DFT results

r²SCAN predicts that tetragonal Ca<sub>2</sub>Pt<sub>3</sub>AgZn<sub>4</sub> (space group P-4m2) has a resistivity–mean free path product along the worst axis of 16.5 ×10⁻¹⁶ Ω m².
r²SCAN+rVV10 gives cubic Rb<sub>4</sub>InGe<sub>3</sub>Br<sub>12</sub> (space group Im-3m) a Ge 4s-band center vs. E<sub>F</sub> (occupied states) of -7.64 eV, a number of electrons in occupied 4p states per Ge atom of 1.8, a number of electrons in occupied 4p states per Br atom of 5.4 and a Br 4p-band center vs. E<sub>F</sub> (occupied states) of -3.62 eV.
r²SCAN gives tetragonal Zr<sub>6</sub>In<sub>2</sub>C (space group P4/mmm) a plasma energy ħω_p of 2.81 eV, a root-mean-square Fermi velocity of 2.86 ×10⁵ m/s and a product of electrical resistivity ρ and carrier mean free path λ of 19.4 ×10⁻¹⁶ Ω m².
r²SCAN predicts that tetragonal BaMgGe (space group P4/nmm) has a K/G of 1.42, a longitudinal sound velocity of 3.89 km s⁻¹, a transverse speed of sound of 2.35 km s⁻¹, a mean sound velocity v<sub>m</sub> of 2.59 km s⁻¹, a characteristic Debye temperature Θ of 252 K and an amorphous limit of the lattice thermal conductivity of 0.51 W/m·K.
r²SCAN shifted to the HSE06 gap gives monoclinic Li<sub>4</sub>OsTcO<sub>6</sub> (space group C2) a principal index of refraction at λ = 589 nm with vibration direction 9° from c of 2.06, a real part of the refractive index at 589 nm with the electric field 13° off the a axis of 2.41 and an index of refraction at 589 nm along a principal axis tilted 8° from b of 3.13.
In experiments on MnN (θ, tetragonally distorted rocksalt, I4/mmm), the ordered moment is 3.3 μB (for Mn, 298 K, neutron powder diffraction). r²SCAN gives MnN (space group Pmmn) a largest local spin moment inside an integration sphere of 3.36 μ_B.
r²SCAN predicts that CuIrS4 (space group P21/c) has a resistivity–mean free path product along the worst axis of 89.8 ×10⁻¹⁶ Ω m².
r²SCAN gives monoclinic SrLaIn<sub>2</sub> (space group P2<sub>1</sub>/m) a mean ε2 over 800–2500 nm (interband only, no Drude term) of 25.